r2SCAN predicts that a Zn atom (bonded to 4 O; 2.62 Å from the defect) at interstitial H (charge -1; as a hydroxyl; nearest metals Zn at 2.5 Å, Ga at 2.6 Å, Zn at 2.6 Å, Zn at 2.6 Å and In at 2.7 Å) in amorphous In-Ga-Zn oxide (In:Ga:Zn = 3:1:2) (remark: such values missed their lab check; a learned potential made the glass; it may ionize in a larger cell; metals trap two of the electrons, and in HSE06 such forms are almost never as stable as charge +1; includes a lasting rearrangement of the glass) has a quadrupole coupling C_Q of ⁶⁷Zn of 16.5 MHz and a field-gradient asymmetry η of 0.69.
transition-state theory on ωB97M(2)//PBE0-D3(BJ) with Lindemann falloff gives the gas-phase reaction SiCl3N(CH3)2 → CH3NCH2 + SiHCl3 (remark: the same calculation in ωB97M-V missed its lab check on main-group rates) a log10 of the rate constant in s⁻¹ (300 °C, in 100 Pa of N2) of -16.6.
r2SCAN ΔSCF on r2SCAN+rVV10 geometries predicts that GaAs(100)-(2×2), ending in As-S pairs (remark: its lab check passed, but had no case like this; its calibration, in a metal, may not carry over) has a core-level Ga 2p3/2 binding energy (interior line, about 6 Å deep, from the vacuum level, calibrated to one measured line) of 1122.07 eV and a core-level As 3d5/2 binding energy (interior line, about 6 Å deep, from the vacuum level, calibrated to one measured line) of 46.07 eV.
LAK on r2SCAN geometries gives an In atom (bonded to 6 O at 2.07 to 2.28 Å) in amorphous In-Ga oxide (In:Ga = 1:5) (defect-free, quenched sample 1) (remark: such values missed their lab check, which had only other elements; a learned potential made the glass) a quadrupole coupling C_Q of ¹¹⁵In of -212 MHz.
PBEsol gives an C atom in an interstitial site at the Σ5 (210) symmetric tilt grain boundary with tilt axis [001] in L12 Al3Sc (solute coverage of one atom per 1.12 nm²) (remark: not checked against measurements) a Rice-Wang change in the work of separation per solute atom (negative if embrittling) (solute at its most stable site on either fracture surface) of -0.51 eV.
r2SCAN gives a Ga atom (bonded to 4 O; 3.23 Å from the defect) at interstitial H (charge -1; as H on metal; nearest metals In at 1.9 Å, In at 2.0 Å, Zn at 2.2 Å, Ga at 3.2 Å and Zn at 3.3 Å) in low-density amorphous InGaZnO4 (5.53 g/cm³) (remark: not checked against measurements; a learned potential made the glass; usually not the lowest form at this charge; without the cell's charged background, about 0.2 eV higher per unit of positive charge; with the core hole its sign may differ) an initial-state Ga 1s binding-energy shift (relative to its element's mean in the defect-free film) of 0.03 eV and an initial-state Ga 1s binding-energy shift (relative to the same atom without the defect) of 0.02 eV.
HSE06 ΔSCF on r2SCAN+rVV10 geometries gives a Si atom (bonded to 2 F, and to O of the surface) of intact adsorbed SiF2 on α-cristobalite SiO2(101) with 4.9 single silanols per nm² (coverage 0.61 per nm²) (remark: not checked against measurements; at best metastable, as a reacted form is lower) a core-level Si 2p3/2 binding-energy shift (relative to Si bonded to 2 F in gaseous SiF2) of -1.74 eV.
rev-vdW-DF2//r2SCAN+rVV10 gives the reaction OH(surface) + HCl(g) → Cl(surface) + H2O(g) on OH-terminated amorphous HfO2 (6.7 nm⁻² initially) after OH-to-Cl exchange of 3.3 nm⁻² (1.20 nm² supercell) (remark: not checked against measurements; a rebuilt layer, which a real surface needn't reach; one patch of a glass that a learned potential made) a mean reaction energy (from zero up to this coverage) of -0.37 eV and a mean reaction energy (from 1.7 per nm² up to this coverage) of -0.25 eV.